Computed values

With hybrid DFT (HSE06), we obtain for HfZrSi2O8 (I-4m2) a computed band-gap energy of 6.5 eV.

Calculations on the (10-11) surface of TiO2 (P6222) (3.9 Å film) with DFT-PBEsol yield an E_surf of 0.5 J/m2. Experiment gives TiO2 (rutile, P42/mnm) a mean surface energy of 2.2 J/m² (surface enthalpy).

With DFT-PBE, we obtain for silver (111) (11.7 Å film) (remark: doubtful: it includes the strain energy of another functional's geometry) an E_surf of 0.7 J/m2. Measurements on Ag (Fm-3m) find a mean surface energy of 1.14 J/m² (crystal-vapour).

With r²SCAN+rVV10, we obtain for germanium an arithmetic mean of the Voigt and Reuss shear moduli of 55.19 GPa, an E_Hill of 133.2 GPa, a C11 of 129.8 GPa, a C12 of 48.41 GPa, a C44 of 67.69 GPa and a Voigt-Reuss-Hill Poisson ratio ν_VRH of 0.206. Experiment gives it a shear modulus of 53.82 GPa (cubic, 298 K), a Young's modulus of 132 GPa, a C11 of 128.5 GPa (300 K), a C12 of 48.26 GPa (diamond, single crystal, 298 K, adiabatic), a C44 of 68 GPa (diamond, 300 K) and a Poisson's ratio of 0.27 (diamond, 300 K).

Calculations on GaAlO3 (010) (Cc) (11.2 Å film) with SevenNet-0+D3(BJ) (machine-learned potential) yield an E_surf of 1.2 J/m2.

Calculations on CSi2 (110) (Imma) (11.3 Å film) with DFT (r2SCAN) yield a density of states N(E) averaged over approximately EF ± 0.2 eV of 0.205 states/eV per atom.

With AM05, we obtain for In on the Ge site (In_{Ge}) in Sn2HfGeN4 (Cm) (1 in 4) (remark: doubtful: it includes the strain energy of another functional's geometry) a substitution energy E_sub of 1.4 eV.

Calculations on a neutral Nb antisite on the Hf site (Nb_{Hf}) in HfNbC2 (P4/mmm) (32-atom cell) with DFT-PBEsol yield a density of states N(E) averaged over approximately EF ± 0.4 eV of 0.287 states/eV per atom.

Calculations on a slab cut parallel to the (010) plane of calcium magnesium silicide (about 9 Å thick) with hybrid DFT (HSE06) yield a computed smallest valence-to-conduction band gap at the same k-point of 0.735 eV.

With PET-MAD-S 1.6 (machine-learned potential), we obtain for Si2CGe (11-20) (P3m1) (8.5 Å film) an E_surf of 0.4 J/m2.

With DFT-PBEsol, we obtain for Cu3Au-type NaPb3 (111) (11.2 Å film) a mean nearest-neighbour (NN) spacing of 3.292 angstrom, a z_max − z_min of the slab's atomic positions of 8.834 angstrom and a minimum interatomic distance of 3.246 angstrom.

With PET-OMat-S (machine-learned potential), we obtain for a neutral Cl vacancy in K2BrCl (P4/mmm) (32-atom cell, from the pure elements) a defect formation energy of 3.9 eV.

With DFT-PBEsol, we obtain for Pb4Te3S (Pm-3m) a compression modulus of 48 GPa.

With DFT-PBEsol, we obtain for the (10-10) surface of wurtzite MgO (P63mc) (14.3 Å film) an electron affinity (EA) of 2.6 eV. As measured, MgO (Fm-3m) has an electron affinity of 1 eV.

With HSE06@PBE, we obtain for Ga5AsSb4 (100) (I-4) (19.0 Å film) an ionization potential of 5.0 eV.

Calculations on LaScAlGaO6 (R3) with MACE-MPA-0 (machine-learned potential) yield a compression modulus of 170 GPa.